Relaxed structures from a DFT study of interstitial F at the (10-12) twin boundary in WC-type TaN

They can include metastable forms and reference structures, such as a clean host or a free molecule. Learned potentials proposed many of the starting structures, and made any amorphous part.

A periodic cell (1 F, 88 N and 88 Ta atoms), relaxed in r2SCAN with the first 24 atoms held:
177
Lattice="5.873 5.8473 0 -5.873 5.8473 0 0 0 28.5803" pbc="T T T"
N 0 0.458 0.198
Ta -4.405 4.554 0.207
Ta -1.468 4.554 0.207
Ta 1.468 4.554 0.207
Ta 4.405 4.554 0.207
N -2.937 6.305 0.198
N 0 6.305 0.198
N 2.937 6.305 0.198
N -2.936 3.952 1.612
N 0 3.952 1.612
N 2.936 3.952 1.612
N 0 9.799 1.612
Ta 0 1.854 1.79
Ta -2.937 7.701 1.79
Ta 0 7.701 1.79
Ta 2.937 7.701 1.79
N -4.405 5.144 26.833
N -1.468 5.144 26.833
N 1.468 5.143 26.833
N 4.405 5.144 26.833
Ta -4.405 7.285 27.566
Ta -1.468 7.285 27.566
Ta 1.468 7.285 27.566
Ta 4.405 7.285 27.566
N -4.405 6.334 2.815
N -1.468 6.334 2.816
N 1.468 6.334 2.815
N 4.405 6.334 2.815
Ta -1.468 4.134 3.142
Ta 1.468 4.134 3.142
Ta -1.468 9.982 3.142
Ta 1.468 9.982 3.142
N 0 2.692 3.998
N -2.937 8.539 3.997
N 0 8.539 3.997
N 2.937 8.539 3.998
Ta 0 0.526 4.373
Ta -2.937 6.373 4.374
Ta 0 6.373 4.374
Ta 2.937 6.373 4.374
N -4.405 4.917 5.231
N -1.469 4.916 5.232
N 1.468 4.916 5.232
N 4.404 4.917 5.231
Ta -1.468 2.736 5.647
Ta 1.468 2.736 5.647
Ta -1.469 8.583 5.646
Ta 1.469 8.583 5.646
N 0 1.284 6.485
N -2.938 7.13 6.484
N 0 7.13 6.483
N 2.937 7.13 6.484
Ta -2.937 4.949 6.894
Ta 0 4.95 6.896
Ta 2.936 4.949 6.894
Ta 0 10.799 6.892
N -1.467 3.5 7.742
N 1.466 3.5 7.742
N -1.471 9.349 7.735
N 1.47 9.349 7.735
Ta -4.406 7.164 8.148
Ta -1.471 7.164 8.145
Ta 1.47 7.164 8.145
Ta 4.405 7.164 8.148
N -2.936 5.712 8.987
N 0 5.712 8.987
N 2.935 5.712 8.987
N 0 11.563 8.988
Ta -2.936 3.526 9.41
Ta -0.001 3.529 9.415
Ta 2.935 3.526 9.41
Ta 0 9.375 9.394
N -1.463 2.086 10.239
N 1.462 2.086 10.239
N -1.47 7.942 10.224
N 1.469 7.942 10.224
Ta -4.402 5.733 10.647
Ta -1.473 5.734 10.641
Ta 1.472 5.734 10.641
Ta 4.401 5.733 10.647
N -2.934 4.299 11.548
N 0 4.314 11.545
N 2.933 4.298 11.548
N -0.001 10.142 11.491
Ta -0.001 2.137 11.943
Ta -2.972 7.961 11.931
Ta -0.001 7.969 11.868
Ta 2.971 7.961 11.932
N -4.437 6.533 12.527
N 4.436 6.534 12.527
N -1.475 6.563 12.522
N 1.474 6.563 12.522
Ta -1.482 4.425 13.294
Ta 1.481 4.425 13.294
Ta -1.43 10.242 13.278
Ta 1.428 10.242 13.278
N -0.001 8.699 13.915
Ta -1.578 7.273 14.377
Ta 1.577 7.273 14.377
N -2.962 5.4 14.471
N -0.001 5.432 14.464
N 2.96 5.401 14.471
Ta -4.407 7.172 14.478
Ta 4.406 7.172 14.478
N 0 11.321 14.552
N 0 1.93 15.9
N -2.944 7.74 15.902
N 2.943 7.74 15.903
F 0 7.439 16.042
Ta -2.943 4.004 16.074
Ta -0.001 4.03 16.076
Ta 2.942 4.004 16.074
Ta 0 9.978 16.052
N -4.419 5.363 17.12
N -1.474 5.378 17.128
N 1.474 5.378 17.128
N 4.418 5.362 17.12
Ta -1.462 1.72 17.439
Ta 1.461 1.72 17.439
Ta -1.518 7.544 17.505
Ta 1.517 7.544 17.505
N -2.935 3.138 18.307
N 2.935 3.138 18.307
N 0 3.159 18.306
N 0 8.974 18.292
Ta -2.943 5.314 18.689
Ta -0.001 5.314 18.697
Ta 2.942 5.314 18.689
Ta -0.001 11.162 18.689
N -4.409 6.772 19.541
N 4.409 6.772 19.541
N -1.478 6.77 19.55
N 1.478 6.77 19.55
Ta -1.467 3.105 19.959
Ta 1.466 3.105 19.959
Ta -1.467 8.952 19.962
Ta 1.466 8.952 19.962
N -2.938 4.557 20.795
N 0 4.557 20.799
N 2.938 4.557 20.795
N 0 10.403 20.794
Ta 0 0.89 21.208
Ta -2.94 6.737 21.21
Ta 0 6.738 21.215
Ta 2.94 6.737 21.211
N -1.468 2.339 22.052
N 1.468 2.34 22.052
N -1.469 8.186 22.054
N 1.469 8.186 22.054
Ta -4.405 4.522 22.462
Ta -1.469 4.522 22.462
Ta 1.469 4.522 22.462
Ta 4.405 4.522 22.462
N 0 0.125 23.298
N -2.937 5.972 23.299
N 0 5.972 23.299
N 2.937 5.972 23.299
Ta 0 2.312 23.723
Ta -2.937 8.16 23.724
Ta 0 8.16 23.725
Ta 2.937 8.16 23.724
N -1.469 3.752 24.551
N 1.468 3.752 24.551
N -1.469 9.599 24.551
N 1.468 9.599 24.551
Ta -4.405 5.947 24.957
Ta -1.468 5.947 24.958
Ta 1.468 5.947 24.958
Ta 4.405 5.947 24.957
N 0 1.536 25.834
N -2.937 7.384 25.834
N 0 7.384 25.834
N 2.936 7.384 25.834
Ta -2.937 3.707 26.252
Ta 0 3.707 26.252
Ta 2.937 3.707 26.252
Ta 0 9.554 26.252

A periodic cell (88 N and 88 Ta atoms), relaxed in r2SCAN with the first 24 atoms held:
176
Lattice="5.873 5.8473 0 -5.873 5.8473 0 0 0 28.5803" pbc="T T T"
N 0 0.458 0.198
Ta -4.405 4.554 0.207
Ta -1.468 4.554 0.207
Ta 1.468 4.554 0.207
Ta 4.405 4.554 0.207
N -2.937 6.305 0.198
N 0 6.305 0.198
N 2.937 6.305 0.198
N -2.936 3.952 1.612
N 0 3.952 1.612
N 2.936 3.952 1.612
N 0 9.799 1.612
Ta 0 1.854 1.79
Ta -2.937 7.701 1.79
Ta 0 7.701 1.79
Ta 2.937 7.701 1.79
N -4.405 5.144 26.833
N -1.468 5.144 26.833
N 1.468 5.143 26.833
N 4.405 5.144 26.833
Ta -4.405 7.285 27.566
Ta -1.468 7.285 27.566
Ta 1.468 7.285 27.566
Ta 4.405 7.285 27.566
N -4.405 6.34 2.824
N -1.468 6.34 2.824
N 1.468 6.34 2.824
N 4.405 6.34 2.824
Ta -1.468 4.14 3.148
Ta 1.468 4.141 3.148
Ta -1.468 9.988 3.148
Ta 1.468 9.988 3.148
N 0 2.702 4.009
N -2.937 8.549 4.008
N 0 8.549 4.008
N 2.937 8.549 4.008
Ta 0 0.536 4.384
Ta -2.936 6.383 4.385
Ta 0 6.383 4.385
Ta 2.937 6.383 4.385
N -4.405 4.928 5.242
N -1.469 4.928 5.243
N 1.468 4.928 5.243
N 4.404 4.928 5.242
Ta -1.468 2.749 5.661
Ta 1.468 2.749 5.661
Ta -1.469 8.596 5.659
Ta 1.469 8.596 5.659
N 0 1.298 6.499
N -2.938 7.144 6.499
N 0 7.144 6.498
N 2.937 7.144 6.499
Ta -2.936 4.964 6.912
Ta 0 4.965 6.913
Ta 2.936 4.965 6.912
Ta 0 10.814 6.909
N -1.468 3.517 7.76
N 1.467 3.517 7.76
N -1.471 9.365 7.754
N 1.47 9.365 7.754
Ta -4.405 7.182 8.168
Ta -1.47 7.181 8.166
Ta 1.47 7.181 8.166
Ta 4.405 7.182 8.168
N -2.935 5.731 9.008
N 0 5.731 9.008
N 2.934 5.731 9.008
N 0 11.583 9.007
Ta -2.936 3.545 9.435
Ta -0.001 3.55 9.437
Ta 2.935 3.545 9.435
Ta 0 9.395 9.417
N -1.467 7.96 10.249
N 1.466 7.96 10.249
N -1.467 2.109 10.264
N 1.466 2.109 10.264
Ta -4.401 5.758 10.669
Ta -1.47 5.759 10.672
Ta 1.469 5.759 10.672
Ta 4.4 5.757 10.669
N -0.001 10.17 11.513
N -2.936 4.322 11.575
N 0 4.339 11.564
N 2.935 4.322 11.575
Ta -0.001 7.983 11.896
Ta 0 2.163 11.97
Ta -2.96 7.988 11.968
Ta 2.959 7.988 11.968
N -4.427 6.557 12.547
N 4.427 6.557 12.547
N -1.463 6.591 12.565
N 1.462 6.591 12.565
Ta -1.468 4.472 13.324
Ta 1.466 4.472 13.325
Ta -1.437 10.252 13.297
Ta 1.436 10.252 13.297
N -0.001 8.734 13.939
N -2.976 5.391 14.488
N 2.975 5.391 14.488
N -0.001 5.487 14.511
Ta -4.407 7.157 14.5
Ta 4.407 7.157 14.501
Ta -1.515 7.315 14.487
Ta 1.515 7.316 14.486
N 0 11.292 14.541
N 0 1.913 15.903
N -2.958 7.727 15.916
N 2.958 7.727 15.916
Ta 0 9.825 16.044
Ta -2.943 3.993 16.079
Ta -0.001 4.02 16.076
Ta 2.943 3.993 16.079
N -4.416 5.338 17.106
N 4.415 5.338 17.106
N -1.478 5.367 17.111
N 1.478 5.367 17.111
Ta -1.463 1.706 17.435
Ta 1.462 1.706 17.435
Ta -1.473 7.539 17.444
Ta 1.472 7.539 17.444
N -2.94 3.138 18.289
N 2.939 3.138 18.289
N 0 3.155 18.29
N 0 8.978 18.262
Ta -2.939 5.308 18.673
Ta 0 5.321 18.668
Ta 2.938 5.308 18.673
Ta -0.001 11.153 18.666
N -4.407 6.766 19.526
N -1.47 6.765 19.532
N 1.47 6.765 19.532
N 4.407 6.766 19.526
Ta -1.468 3.102 19.944
Ta 1.467 3.102 19.944
Ta -1.466 8.945 19.939
Ta 1.465 8.944 19.939
N -2.938 4.549 20.783
N 2.938 4.549 20.783
N 0 4.553 20.786
N 0 10.397 20.78
Ta 0 0.885 21.194
Ta -2.938 6.732 21.195
Ta 0 6.734 21.2
Ta 2.938 6.732 21.195
N -1.468 2.335 22.04
N 1.468 2.335 22.04
N -1.469 8.18 22.039
N 1.469 8.18 22.039
Ta -4.406 4.517 22.45
Ta 4.405 4.517 22.45
Ta -1.469 4.518 22.451
Ta 1.469 4.518 22.451
N 0 0.121 23.289
N -2.937 5.968 23.29
N 0 5.969 23.291
N 2.937 5.968 23.29
Ta 0 2.309 23.714
Ta -2.937 8.156 23.715
Ta 0 8.156 23.715
Ta 2.937 8.156 23.715
N -1.469 3.749 24.545
N 1.468 3.749 24.545
N -1.468 9.596 24.545
N 1.468 9.597 24.545
Ta -4.405 5.944 24.952
Ta -1.468 5.944 24.952
Ta 1.468 5.944 24.952
Ta 4.405 5.944 24.952
N 0 1.534 25.83
N -2.937 7.382 25.83
N 0 7.382 25.83
N 2.937 7.382 25.83
Ta -2.937 3.706 26.247
Ta 0 3.706 26.247
Ta 2.937 3.706 26.247
Ta 0 9.553 26.247

A periodic cell (1 F, 88 N and 88 Ta atoms), relaxed in r2SCAN with the first 24 atoms held:
177
Lattice="5.873 5.8473 0 -5.873 5.8473 0 0 0 28.5803" pbc="T T T"
N 0 0.458 0.198
Ta -4.405 4.554 0.207
Ta -1.468 4.554 0.207
Ta 1.468 4.554 0.207
Ta 4.405 4.554 0.207
N -2.937 6.305 0.198
N 0 6.305 0.198
N 2.937 6.305 0.198
N -2.936 3.952 1.612
N 0 3.952 1.612
N 2.936 3.952 1.612
N 0 9.799 1.612
Ta 0 1.854 1.79
Ta -2.937 7.701 1.79
Ta 0 7.701 1.79
Ta 2.937 7.701 1.79
N -4.405 5.144 26.833
N -1.468 5.144 26.833
N 1.468 5.143 26.833
N 4.405 5.144 26.833
Ta -4.405 7.285 27.566
Ta -1.468 7.285 27.566
Ta 1.468 7.285 27.566
Ta 4.405 7.285 27.566
N -4.405 6.331 2.814
N -1.468 6.331 2.814
N 1.468 6.331 2.814
N 4.404 6.33 2.814
Ta -1.468 4.131 3.14
Ta 1.468 4.131 3.141
Ta -1.468 9.978 3.141
Ta 1.468 9.979 3.14
N 0 2.686 3.997
N -2.937 8.535 3.998
N 0 8.534 3.997
N 2.936 8.533 3.996
Ta 0 0.52 4.371
Ta -2.937 6.37 4.37
Ta 0 6.368 4.371
Ta 2.937 6.367 4.373
N -4.407 4.911 5.229
N -1.467 4.911 5.229
N 1.467 4.91 5.233
N 4.405 4.91 5.233
Ta -1.468 2.728 5.641
Ta 1.468 2.73 5.645
Ta -1.468 8.577 5.645
Ta 1.467 8.575 5.641
N -0.001 1.274 6.484
N -2.937 7.126 6.485
N 0 7.121 6.484
N 2.936 7.119 6.481
Ta 0 4.942 6.891
Ta 2.936 4.938 6.895
Ta -2.937 4.951 6.883
Ta -0.001 10.789 6.891
N -1.468 3.487 7.729
N 1.464 3.492 7.746
N -1.466 9.339 7.746
N 1.467 9.335 7.729
Ta 1.468 7.148 8.144
Ta 4.404 7.148 8.144
Ta -4.406 7.158 8.145
Ta -1.468 7.158 8.145
N -2.937 5.708 8.99
N 0.009 5.709 8.988
N 2.936 5.694 8.987
N -0.009 11.556 8.988
Ta -2.937 3.499 9.326
Ta -0.007 3.517 9.421
Ta 2.936 3.515 9.414
Ta 0.005 9.365 9.421
N -1.498 2.088 10.239
N 1.45 2.073 10.248
N -1.451 7.921 10.248
N 1.497 7.936 10.239
Ta 1.468 5.712 10.649
Ta 4.404 5.712 10.649
Ta -4.457 5.767 10.636
Ta -1.417 5.767 10.636
F -2.937 4.275 11.357
N 2.936 4.27 11.519
N -0.03 4.29 11.565
N 0.028 10.137 11.565
Ta -2.937 7.936 11.942
Ta 2.936 7.889 11.909
Ta -0.005 2.103 11.957
Ta 0.004 7.95 11.957
N -4.397 6.496 12.546
N -1.477 6.496 12.546
N 1.489 6.533 12.553
N 4.383 6.532 12.553
Ta 1.526 4.403 13.283
Ta 4.345 4.402 13.283
Ta -1.378 4.399 13.458
Ta 1.376 10.247 13.458
N -2.937 3.075 13.744
N -2.937 5.47 14.534
Ta 1.445 7.126 14.54
Ta 4.427 7.125 14.54
Ta -4.398 7.211 14.487
Ta -1.476 7.211 14.486
N 2.935 5.439 14.555
N 0.051 5.458 14.556
N -0.053 11.306 14.555
N 0.001 1.908 15.919
N -2.937 7.771 15.918
N -0.002 7.756 15.919
N 2.936 7.715 15.966
Ta -2.937 4.009 16.086
Ta 0.017 4.016 16.111
Ta 2.936 4.022 16.114
Ta -0.018 9.864 16.111
N -4.399 5.36 17.135
N -1.475 5.36 17.135
N 1.471 5.376 17.151
N 4.401 5.376 17.151
Ta 1.473 1.717 17.448
Ta -1.475 7.564 17.448
Ta -1.464 1.719 17.464
Ta 1.463 7.566 17.464
N -2.937 3.16 18.314
N 0.003 3.16 18.311
N 2.936 3.16 18.314
N -0.003 9.008 18.311
Ta -2.937 5.323 18.694
Ta -0.003 5.327 18.695
Ta 2.936 5.327 18.701
Ta 0.002 11.174 18.695
N -4.404 6.78 19.546
N -1.469 6.78 19.546
N 1.468 6.783 19.551
N 4.405 6.783 19.551
Ta -1.467 3.113 19.965
Ta 1.468 3.112 19.961
Ta -1.469 8.96 19.961
Ta 1.466 8.961 19.965
N -2.937 4.563 20.801
N 0 4.564 20.801
N 2.936 4.564 20.802
N 0 10.411 20.801
Ta 0.001 0.897 21.212
Ta -2.937 6.744 21.211
Ta -0.001 6.745 21.212
Ta 2.936 6.745 21.214
N -1.468 2.344 22.057
N 1.468 2.345 22.055
N -1.469 8.192 22.055
N 1.468 8.192 22.057
Ta -4.405 4.527 22.464
Ta -1.469 4.527 22.464
Ta 1.468 4.527 22.464
Ta 4.405 4.527 22.464
N 0 0.129 23.302
N -2.937 5.977 23.302
N 0 5.977 23.302
N 2.936 5.976 23.302
Ta 0 2.316 23.726
Ta -2.937 8.164 23.725
Ta 0 8.164 23.726
Ta 2.936 8.164 23.726
N -1.468 3.754 24.554
N 1.468 3.754 24.553
N -1.468 9.602 24.553
N 1.468 9.602 24.554
Ta -4.405 5.95 24.959
Ta -1.468 5.949 24.959
Ta 1.468 5.949 24.959
Ta 4.405 5.949 24.959
N 0 1.538 25.836
N -2.937 7.385 25.836
N 0 7.385 25.836
N 2.936 7.385 25.836
Ta -2.937 3.708 26.253
Ta 0 3.708 26.253
Ta 2.937 3.708 26.253
Ta 0 9.555 26.253

A periodic cell (88 N and 88 Ta atoms), relaxed in r2SCAN with the first 24 atoms held:
176
Lattice="5.873 5.8473 0 -5.873 5.8473 0 0 0 28.5803" pbc="T T T"
N 0 0.458 0.198
Ta -4.405 4.554 0.207
Ta -1.468 4.554 0.207
Ta 1.468 4.554 0.207
Ta 4.405 4.554 0.207
N -2.937 6.305 0.198
N 0 6.305 0.198
N 2.937 6.305 0.198
N -2.936 3.952 1.612
N 0 3.952 1.612
N 2.936 3.952 1.612
N 0 9.799 1.612
Ta 0 1.854 1.79
Ta -2.937 7.701 1.79
Ta 0 7.701 1.79
Ta 2.937 7.701 1.79
N -4.405 5.144 26.833
N -1.468 5.144 26.833
N 1.468 5.143 26.833
N 4.405 5.144 26.833
Ta -4.405 7.285 27.566
Ta -1.468 7.285 27.566
Ta 1.468 7.285 27.566
Ta 4.405 7.285 27.566
N -4.405 6.334 2.818
N -1.469 6.334 2.818
N 1.468 6.334 2.818
N 4.404 6.334 2.818
Ta -1.468 4.134 3.144
Ta 1.468 4.134 3.145
Ta -1.468 9.981 3.145
Ta 1.468 9.981 3.144
N 0 2.691 4.001
N -2.937 8.539 4.002
N 0 8.538 4.001
N 2.936 8.539 4.001
Ta 0 0.525 4.378
Ta -2.936 6.373 4.377
Ta 0 6.372 4.378
Ta 2.937 6.372 4.378
N -4.406 4.915 5.235
N -1.468 4.915 5.235
N 1.467 4.915 5.236
N 4.405 4.915 5.236
Ta -1.467 2.734 5.65
Ta 1.468 2.734 5.653
Ta -1.468 8.581 5.653
Ta 1.467 8.582 5.65
N 0.002 1.28 6.491
N -2.937 7.13 6.49
N -0.003 7.127 6.491
N 2.936 7.128 6.488
Ta 0 4.947 6.899
Ta 2.936 4.946 6.902
Ta -2.937 4.953 6.9
Ta -0.001 10.795 6.899
N -1.463 3.496 7.738
N 1.463 9.343 7.738
N 1.467 3.497 7.75
N -1.468 9.345 7.75
Ta -4.403 7.16 8.161
Ta -1.471 7.16 8.161
Ta 1.465 7.158 8.153
Ta 4.408 7.158 8.153
N -2.937 5.717 8.988
N 0.001 5.711 8.996
N 2.936 5.706 8.992
N -0.002 11.558 8.996
Ta -2.937 3.524 9.385
Ta -0.006 3.525 9.425
Ta 2.936 3.524 9.42
Ta 0.005 9.372 9.425
N -1.48 2.089 10.232
N 1.479 7.937 10.232
N 1.466 2.083 10.256
N -1.466 7.931 10.256
Ta -4.414 5.728 10.668
Ta -1.46 5.727 10.668
Ta 1.468 5.733 10.652
Ta 4.405 5.732 10.652
N 2.936 4.302 11.53
N 0.009 4.307 11.561
N -0.009 10.155 11.561
Ta -2.937 7.962 11.949
Ta 2.936 7.968 11.887
Ta -0.003 2.123 11.951
Ta 0.002 7.97 11.951
N -4.397 6.524 12.542
N -1.477 6.524 12.542
N 1.477 6.565 12.544
N 4.395 6.565 12.544
Ta 1.489 4.42 13.273
Ta 4.384 4.419 13.273
Ta -1.432 4.42 13.368
Ta 1.43 10.267 13.368
N -2.937 3.058 13.782
N 0.028 5.444 14.521
N 2.936 5.437 14.513
N -2.937 5.484 14.515
Ta 1.453 7.134 14.513
Ta 4.419 7.133 14.513
Ta -4.402 7.192 14.485
Ta -1.471 7.192 14.484
N -0.029 11.291 14.521
N 0 1.911 15.905
N -2.937 7.775 15.904
N -0.001 7.758 15.905
Ta -2.937 4.01 16.048
N 2.936 7.699 15.964
Ta 0.027 4.022 16.093
Ta 2.936 4.021 16.094
Ta -0.028 9.869 16.093
N -4.398 5.364 17.114
N -1.475 5.364 17.114
N 1.468 5.373 17.131
N 4.405 5.373 17.131
Ta -1.463 1.72 17.448
Ta 1.475 1.72 17.438
Ta -1.475 7.567 17.438
Ta 1.462 7.567 17.448
N -2.937 3.156 18.296
N 0.001 3.162 18.298
N 2.937 3.162 18.302
N -0.002 9.009 18.298
Ta -2.937 5.324 18.676
Ta -0.004 5.327 18.682
Ta 2.936 5.327 18.688
Ta 0.004 11.175 18.682
N -4.403 6.78 19.535
N -1.47 6.78 19.535
N 1.467 6.783 19.538
N 4.406 6.783 19.538
Ta -1.467 3.114 19.953
Ta 1.468 3.114 19.951
Ta -1.469 8.961 19.951
Ta 1.467 8.962 19.953
N -2.937 4.564 20.789
N -0.001 4.564 20.791
N 2.936 4.564 20.792
N 0 10.411 20.791
Ta 0.001 0.898 21.202
Ta -2.937 6.744 21.2
Ta -0.001 6.745 21.202
Ta 2.936 6.746 21.204
N -1.468 2.345 22.048
N 1.468 2.345 22.047
N -1.469 8.193 22.047
N 1.468 8.192 22.048
Ta -4.405 4.528 22.456
Ta -1.469 4.528 22.456
Ta 1.468 4.528 22.456
Ta 4.405 4.528 22.456
N 0 0.13 23.295
N -2.937 5.977 23.295
N 0 5.977 23.295
N 2.936 5.977 23.296
Ta 0 2.316 23.719
Ta -2.937 8.164 23.719
Ta 0 8.164 23.719
Ta 2.937 8.164 23.72
N -1.468 3.755 24.549
N 1.468 3.755 24.548
N -1.469 9.602 24.548
N 1.468 9.602 24.549
Ta -4.405 5.949 24.955
Ta -1.468 5.949 24.955
Ta 1.468 5.949 24.955
Ta 4.405 5.949 24.955
N 0 1.538 25.833
N -2.937 7.385 25.832
N 0 7.385 25.833
N 2.936 7.385 25.833
Ta -2.937 3.708 26.25
Ta 0 3.708 26.25
Ta 2.937 3.708 26.25
Ta 0 9.556 26.25

A slab (1 F, 88 N and 88 Ta atoms, net moment 2.5 μB), relaxed in r2SCAN with the first 24 atoms held:
177
Lattice="5.873 5.8473 0 -5.873 5.8473 0 0 0 40.48" pbc="T T F"
N -4.404 5.223 18.305
N -1.467 5.223 18.305
N 1.469 5.222 18.305
N 4.405 5.223 18.305
Ta -1.467 1.519 19.036
Ta 1.469 1.519 19.036
Ta -1.468 7.366 19.036
Ta 1.469 7.366 19.036
N 0.001 0.54 20.251
Ta -4.404 4.637 20.262
Ta -1.467 4.637 20.262
Ta 1.469 4.637 20.262
Ta 4.405 4.637 20.262
N -2.936 6.387 20.251
N 0.001 6.387 20.251
N 2.937 6.387 20.251
N -2.936 4.034 21.664
N 0.001 4.033 21.664
N 2.937 4.034 21.664
N 0.001 9.881 21.664
Ta 0.001 1.935 21.844
Ta -2.936 7.782 21.844
Ta 0.001 7.782 21.844
Ta 2.937 7.782 21.844
F 2.937 6.31 4.967
Ta -4.41 6.185 6.497
Ta -1.463 6.184 6.497
Ta 1.478 6.214 6.475
Ta 4.396 6.214 6.475
N -0.01 1.766 7.304
N -2.936 7.635 7.309
N 0.011 7.614 7.304
N 2.938 7.65 7.329
Ta -2.936 3.96 7.61
Ta 0.009 3.965 7.605
Ta 2.937 3.953 7.626
Ta -0.009 9.812 7.605
N -4.409 5.426 8.485
N -1.464 5.426 8.485
N 1.466 5.429 8.486
N 4.407 5.429 8.486
Ta -1.468 1.765 8.917
Ta 1.466 1.762 8.912
Ta -1.466 7.61 8.912
Ta 1.468 7.612 8.917
N 0 3.22 9.747
N 2.937 3.223 9.744
N 0 9.067 9.747
N -2.936 3.223 9.751
Ta -2.936 5.389 10.151
Ta 0.001 5.388 10.151
Ta 2.937 5.392 10.151
Ta 0 11.235 10.151
N -4.405 6.839 11.007
N -1.468 6.839 11.007
N 1.468 6.84 11.009
N 4.405 6.84 11.009
Ta -1.468 3.183 11.418
Ta 1.468 3.183 11.416
Ta -1.468 9.03 11.416
Ta 1.468 9.031 11.418
N -2.936 4.629 12.252
N 0.001 4.628 12.252
N 2.937 4.628 12.252
N 0 10.476 12.252
Ta 0 0.968 12.671
Ta -2.936 6.815 12.67
Ta 0 6.815 12.671
Ta 2.937 6.815 12.671
N -1.468 2.416 13.512
N 1.469 2.416 13.511
N -1.468 8.264 13.511
N 1.469 8.264 13.512
Ta -4.404 4.6 13.925
Ta -1.468 4.6 13.925
Ta 1.469 4.599 13.925
Ta 4.405 4.599 13.925
N 0.001 0.202 14.761
N -2.936 6.05 14.761
N 0.001 6.049 14.761
N 2.937 6.049 14.761
Ta 0.001 2.39 15.188
Ta -2.936 8.238 15.188
Ta 0.001 8.238 15.188
Ta 2.937 8.238 15.188
N -1.468 3.83 16.015
N 1.469 3.83 16.015
N -1.468 9.678 16.015
N 1.469 9.678 16.016
Ta -4.404 6.025 16.425
Ta -1.468 6.026 16.425
Ta 1.469 6.025 16.425
Ta 4.405 6.025 16.425
N 0.001 1.615 17.3
N -2.936 7.463 17.3
N 0.001 7.463 17.3
N 2.937 7.463 17.3
Ta -2.936 3.787 17.72
Ta 0.001 3.787 17.719
Ta 2.937 3.787 17.719
Ta 0.001 9.635 17.719
N -4.404 6.42 22.874
N -1.468 6.42 22.874
N 1.469 6.42 22.874
N 4.405 6.42 22.874
Ta -1.468 4.219 23.2
Ta 1.469 4.219 23.2
Ta -1.468 10.067 23.2
Ta 1.469 10.067 23.2
N 0.001 2.779 24.055
N -2.936 8.626 24.055
N 0.001 8.626 24.055
N 2.937 8.626 24.055
Ta 0.001 0.613 24.435
Ta -2.936 6.46 24.435
Ta 0.001 6.46 24.435
Ta 2.937 6.46 24.435
N -4.404 5.005 25.288
N -1.468 5.005 25.288
N 1.469 5.005 25.288
N 4.405 5.005 25.288
Ta -1.468 2.825 25.711
Ta 1.469 2.825 25.711
Ta -1.468 8.673 25.711
Ta 1.469 8.673 25.711
N 0.001 1.374 26.541
N -2.936 7.221 26.541
N 0.001 7.221 26.541
N 2.937 7.221 26.541
Ta -2.936 5.041 26.962
Ta 0.001 5.041 26.962
Ta 2.937 5.041 26.962
Ta 0.001 10.888 26.962
N -1.467 3.595 27.801
N 1.469 3.595 27.801
N -1.468 9.442 27.801
N 1.469 9.442 27.801
Ta -4.404 7.258 28.217
Ta -1.467 7.258 28.217
Ta 1.469 7.258 28.217
Ta 4.406 7.258 28.217
N -2.936 5.812 29.03
N 0.001 5.812 29.03
N 2.937 5.812 29.03
N 0.001 11.659 29.03
Ta -2.936 3.614 29.486
Ta 0.001 3.614 29.486
Ta 2.937 3.614 29.486
Ta 0.001 9.461 29.486
N -1.467 2.185 30.337
N 1.47 2.185 30.337
N -1.467 8.033 30.337
N 1.47 8.033 30.337
Ta -4.404 5.857 30.701
Ta -1.468 5.857 30.701
Ta 1.469 5.857 30.701
Ta 4.405 5.857 30.701
N -2.936 4.42 31.467
N 0.001 4.42 31.467
N 2.938 4.42 31.467
N 0.001 10.267 31.467
Ta 0.001 2.181 32.093
Ta -2.936 8.029 32.093
Ta 0.001 8.029 32.093
Ta 2.937 8.029 32.093
N -4.404 6.609 32.694
N -1.467 6.609 32.694
N 1.469 6.609 32.694
N 4.406 6.609 32.694
Ta -4.404 4.513 33.213
Ta -1.467 4.513 33.213
Ta 1.469 4.513 33.213
Ta 4.405 4.513 33.213
N -2.936 3.551 33.978
N 0.001 3.551 33.979
N 2.937 3.551 33.979
N 0.001 9.398 33.978
